A neutral V_Ti center in monoclinic Cr2TiO4 in C2/c (supercell of 28 atoms) was studied in PBEsol, where its M_tot per cell equals 0.000 μ_B and its largest local magnetic moment (spin contribution) equals 2.762 μ_B.

Within r2SCAN, a neutral H_i center in trigonal CsCdVCl6 in P312 (supercell of 27 atoms) is found to have a M_tot per cell of 7 μ_B and a largest local magnetic moment (spin contribution) of 2.231 μ_B.

Within r2SCAN, a Mn_Nb center in cubic double perovskite strontium aluminum niobate (substitution level 1/4) (remark: doubtful: the moment doesn't fit the electron count, so bands are partly filled on this k-mesh) is found to have a M_tot per cell of 3.333 μ_B and a largest local magnetic moment (spin contribution) of 2.764 μ_B.

A Zn_Li center in hexagonal RbLiCrO4 in P6_3 (substitution level 1/6) was studied in vdW-DF2, where its M_tot per cell equals 1 μ_B and its largest local magnetic moment (spin contribution) equals 0.250 μ_B.

A Pb_Y center (site 2 of 4) in rhombohedral Ba3Y4O9 in R3 (substitution level 1/8) was studied in WC (remark: doubtful: the moment doesn't fit the electron count, so bands are partly filled on this k-mesh), where its M_tot per cell equals 0.875 μ_B and its largest local magnetic moment (spin contribution) equals 0.179 μ_B.

Within r2SCAN, a neutral V_P center (site 4 of 4) in rhombohedral InAl4P4Sb in R3m (supercell of 40 atoms) (remark: doubtful: the moment doesn't fit the electron count, so bands are partly filled on this k-mesh) is found to have a M_tot per cell of 0.778 μ_B and a largest local magnetic moment (spin contribution) of 0.085 μ_B.

Within HSE12, a Gd_Cd center in cadmium silicon diphosphide chalcopyrite (substitution level 1/8) (remark: doubtful) is found to have a M_tot per cell of 7.75 μ_B and a largest local magnetic moment (spin contribution) of 7.200 μ_B.

La substituting for Pu in PuBr3 in Cmcm (1 in 6) was studied in HSE06+D3(BJ), where its M_tot per cell equals 25 μ_B and its largest local magnetic moment (spin contribution) equals 4.820 μ_B.

Nb substituting for Zr in MgZrF6 in Fm-3m (1 in 4) was studied in r2SCAN, where its M_tot per cell equals 1 μ_B.

Se substituting for Ni in Ni2GeO4 in Fd-3m (25% Se) was studied in PBEsol (remark: doubtful), where its M_tot per cell equals 0.243 μ_B and its largest local magnetic moment (spin contribution) equals 0.071 μ_B.

A Si_As center in orthorhombic AsOF in Pna2_1 (substitution level 1/8) was studied in BEEF-vdW, where its M_tot per cell equals 1 μ_B and its largest local magnetic moment (spin contribution) equals 0.301 μ_B.

Within MGGAC, a neutral Cl_i center in vacancy-ordered double perovskite rubidium hexachlorozirconate (supercell of 36 atoms) is found to have a M_tot per cell of 1 μ_B and a largest local magnetic moment (spin contribution) of 0.366 μ_B.

Within AK13, a Mg_Li center in tetragonal LiBaOH in P4/nmm (substitution level 1/8) is found to have a M_tot per cell of 1 μ_B and a largest local magnetic moment (spin contribution) of 0.069 μ_B.

Within r²SCAN+D3(BJ), a neutral V_P center in tetragonal BaMgPF in P4/nmm (supercell of 64 atoms) (remark: doubtful: the moment doesn't fit the electron count, so bands are partly filled on this k-mesh) is found to have a M_tot per cell of 0.750 μ_B and a largest local magnetic moment (spin contribution) of 0.025 μ_B.

A Ge_Re center in cubic ReSTe in F-43m (substitution level 1/16) was studied in PBEsol (remark: doubtful: the moment doesn't fit the electron count, so bands are partly filled on this k-mesh), where its M_tot per cell equals 1.75 μ_B and its largest local magnetic moment (spin contribution) equals 0.348 μ_B.

A P_C center in monoclinic LaCO in C2/m (substitution level 1/8) was studied in r²SCAN+D3(BJ)-ATM, where its M_tot per cell equals 1 μ_B and its largest local magnetic moment (spin contribution) equals 0.212 μ_B.

Within PBEsol, a Mo_Hg center in trigonal mercury(II) telluride (HgTe) in P3_221 (substitution level 1/12) (remark: doubtful) is found to have a M_tot per cell of 2.001 μ_B.

A Si_Al center (site 1 of 2) in orthorhombic dialuminium titanium pentaoxide (Al2TiO5) in Cmc2_1 (substitution level 1/12) was studied in AM05, where its M_tot per cell equals 1 μ_B and its largest local magnetic moment (spin contribution) equals 0.468 μ_B.

A P_O center in cubic Mg3ZnO4 in P-43m (substitution level 1/16) was studied in N12, where its M_tot per cell equals 1 μ_B and its largest local magnetic moment (spin contribution) equals 0.312 μ_B.

Within PBEsol, Re substituting for Y in 2H-YCuO2 in P63/mmc (1 in 8) is found to have a M_tot per cell of 2 μ_B.

A neutral V_Zn center (next to 4 S) in tetragonal Cd3Zn3S4Se2 in P-4m2 (supercell of 24 atoms) was studied in PBEsol (remark: doubtful: the moment doesn't fit the electron count, so bands are partly filled on this k-mesh), where its M_tot per cell equals 0.720 μ_B and its largest local magnetic moment (spin contribution) equals 0.111 μ_B.

Within PBEsol, a neutral V_Cl center (site 1 of 2) in rhombohedral CsScTl2Cl6 in R3 (supercell of 30 atoms) is found to have a M_tot per cell of 1 μ_B and a largest local magnetic moment (spin contribution) of 0.117 μ_B.

A neutral O vacancy (4-fold site) in SrAlVO5 in C2/c (32-atom cell) was studied in PBEsol, where its M_tot per cell equals 2 μ_B and its largest local magnetic moment (spin contribution) equals 1.062 μ_B.

A N_O center (site 2 of 2) in a sheet of dichlorodioxomolybdenum(VI) (MoO2Cl2) (doped with 12.5% nitrogen) was studied in r2SCAN, where its M_tot per cell equals 1 μ_B and its largest local magnetic moment (spin contribution) equals 0.408 μ_B.